YScAlN3 (Imm2) | DFT (PBEsol) | mean atomic volume 11.4 Å3/atom